Within PET-OMat-S (machine-learned potential), a (11-20) slab of La<sub>2</sub>ZnVO<sub>6</sub> in R-3, rhombohedral (11.1-Å-thick slab) is found to have a surface formation energy of 0.80 J/m^2.
The (110) surface of LaYNiCu in F-43m (7.3 Å film) was studied in hybrid DFT (HSE06), where its workfunction equals 2.89 eV.
Within GAM, the (10-10) surface of ZrNi2Sn in P63/mmc (11.0 Å film) is found to have an electronic density of states near the Fermi level (within about 0.2 eV) of 0.791 states/eV per atom.
A sheet of Hf<sub>2</sub>Pt<sub>2</sub>S<sub>3</sub>Se<sub>5</sub> was studied in DFT (r2SCAN) (remark: doubtful), where its CBM depth below vacuum equals 5.01 eV.
Within DFT (r2SCAN), the (110) surface of Pd2AuZn in Fm-3m (11.0 Å film) is found to have an electronic density of states near the Fermi level (within about 0.2 eV) of 0.245 states/eV per atom.
A (001) slab of VB<sub>3</sub> in C2/m, monoclinic (11.0-Å-thick slab) was studied in r2SCAN+rVV10, where its workfunction equals 4.47 eV.
MgMoF<sub>6</sub> in C2/m, monoclinic was studied in EV93, where its largest atomic spin magnetic moment equals 1.760 μ_B.
Ba<sub>2</sub>SrS<sub>3</sub> in P-3m1, trigonal was studied in HSEsol, where its theoretical bandgap energy equals 3.05 eV.
Within DFT (PBEsol), Cs<sub>2</sub>PdH<sub>4</sub> in I4/mmm, tetragonal is found to have a V/N of 23.6 Å3/atom.
Within DFT (LDA), MgMn2Zn3Se6 in P-62m (remark: doubtful: it includes the strain energy of another functional's geometry) is found to have a formation energy per atom of -0.36 eV/atom.
Within DFT (r2SCAN), MgCu2Zn6 in C2/m is found to have a theoretical bandgap energy of 0.00 eV.
Within DFT (r2SCAN), the (11-20) surface of NbInS2 in P-6m2 (9.8 Å film) is found to have a mean nearest-neighbour (NN) spacing of 2.530 angstrom, a slab thickness between the outermost nuclei of 8.570 angstrom and a minimum interatomic distance of 2.368 angstrom.